Computed values

formula  symmetry  theory  lowest optical phonon at the zone centre (negative if imaginary) [cm⁻¹]
BaPbSn<sub>2</sub>O<sub>6</sub>  Pmm2  MACE-MPA-0 (machine-learned potential)  43.85